Simulation summary

MoWTe4 (space group P-6m2) / PBE0 / computed lowest direct bandgap 1.972 eV